First-principles data

crystal  space group  system  method  remark  top zone-centre optical mode [1/cm]
MoTi2Al6  C222  -  PET-OMat-S (machine-learned potential)  without LO-TO splitting  344
trigonal Cd1 Hg1 S1 Se1  P3m1  +1% (0001) biaxial strain  Stillinger-Weber (force field)  without LO-TO splitting  353